When Si-site Ti neighboring C-site Cl (Ti_Si–Cl_C) in 4H-SiC (space group No. 186) (4H polytype, charge 0, spin 1/2, on the quasi-cubic site of C and the quasi-cubic site of Si, about Cs symmetry, nucleus: Si with 4 C at 1.84 to 1.94 Å, 2.7 Å from the atom with the most spin, mean of 2 alike) is calculated with r2SCAN on HSE06 geometries (remark: the ground state is unsure), the integrated spin magnetization in the atom's Voronoi volume is 0.020 electrons.

We ran HSE06 hybrid DFT on Hf-site Ta neighboring O-site C (Ta_Hf–C_O) in monoclinic HfO2 (space group No. 14) (charge -2, spin 1/2, on the O site with 4 Hf at a mean 2.20 Å, about C1 symmetry, nucleus: Hf with 7 O at 2.05 to 2.26 Å, 3.43 Å from the atom with the most spin) and found that its integrated spin magnetization in the atom's Voronoi volume is 0.010 electrons and its d contribution to the site's PAW-sphere spin magnetisation is 0.009 electrons.